Computed values

formula & case & method & remark & log10 of an upper bound on the high-pressure rate constant in s⁻¹ (200 °C) & log10 of an upper bound on the high-pressure rate constant in s⁻¹ (300 °C) & log10 of an upper bound on the high-pressure rate constant in s⁻¹ (400 °C) \\
\hline
gas-phase reaction CuCl(C2Me2) → CuCl + butyne & C2Me2: 2-butyne, butyne: 2-butyne & a collision-limit estimate on ωB97M-V//PBE0-D3(BJ) & not checked against measurements; unsure, as CCSD(T) disagrees & -0.5 & 2.6 & 4.7 \\
gas-phase reaction Ti(NHEt)(NMe2)3 → Ti(NMe2)3 + NHEt & - & a collision-limit estimate on ωB97M(2)//PBE0-D3(BJ) & not checked against measurements & -20.7 & -13.6 & -8.7 \\
gas-phase reaction LaCp2(OSiMe3) → LaCp2 + OSiMe3 & - & a collision-limit estimate on PBE0-D3(BJ) & not checked against measurements & -39.9 & -29.8 & -22.6 \\
gas-phase reaction Pb(NH2)2 → Pb(NH2) + NH2 & - & a collision-limit estimate on CCSD(T)//PBE0-D3(BJ) & not checked against measurements & -10.4 & -5.6 & -2.3 \\
gas-phase reaction IrH(PF3)4 → IrH(PF3)3 + PF3 & - & a collision-limit estimate on ωB97M-V//PBE0-D3(BJ) & not checked against measurements & 1.8 & 5.1 & 7.4 \\
gas-phase reaction AlCl2(NEt2) → AlCl(NEt2) + Cl & - & a collision-limit estimate on CCSD(T)//PBE0-D3(BJ) & not checked against measurements & -37.1 & -27.6 & -20.9 \\
gas-phase reaction AlMe2Et → AlMe2 + Et & - & a collision-limit estimate on PBE0-D3(BJ) & not checked against measurements & -15.0 & -9.2 & -5.1 \\
gas-phase reaction GaH3(NH3) → GaH3 + NH3 & - & a collision-limit estimate on PBE0-D3(BJ) & not checked against measurements & 7.2 & 8.8 & 9.9 \\
gas-phase reaction Sn(OMe)4 → Sn(OMe)3 + OMe & - & a collision-limit estimate on CCSD(T)//PBE0-D3(BJ) & not checked against measurements & -15.7 & -9.6 & -5.3 \\
gas-phase reaction ZrCl2(OH)2 → ZrCl2(OH) + OH & - & a collision-limit estimate on r2SCAN-D4//PBE0-D3(BJ) & not checked against measurements & -39.2 & -29.4 & -22.5 \\
gas-phase reaction PbH4 → PbH3 + H & - & a collision-limit estimate on r2SCAN-D4//PBE0-D3(BJ) & not checked against measurements & -12.4 & -7.2 & -3.6 \\
gas-phase reaction ZrH(NMe2)3 → Zr(NMe2)3 + H & - & a collision-limit estimate on ωB97M-V//PBE0-D3(BJ) & not checked against measurements & -19.7 & -13.4 & -9.0 \\
gas-phase reaction NbOBr3 → NbOBr2 + Br & - & a collision-limit estimate on ωB97M(2)//PBE0-D3(BJ) & not checked against measurements & -23.3 & -16.2 & -11.2 \\
gas-phase reaction TiCl3I → TiCl3 + I & - & a collision-limit estimate on ωB97M-V//PBE0-D3(BJ) & not checked against measurements; unsure, as CCSD(T) disagrees & -4.3 & -0.7 & 1.9 \\
gas-phase reaction Co(MeCp)(C4H6) → Co(MeCp) + butadiene & C4H6: butadiene & a collision-limit estimate on CCSD(T)//PBE0-D3(BJ) & not checked against measurements; a large T1 diagnostic; the program warned about an electronic state & -15.9 & -9.5 & -5.0 \\
gas-phase reaction InCl2(NHiPr) → InCl2 + NHiPr & - & a collision-limit estimate on PBE0-D3(BJ) & not checked against measurements & -7.8 & -3.0 & 0.4 \\